[r2SCAN] CePd5As (R-3): ΔHf = -0.7 eV per atom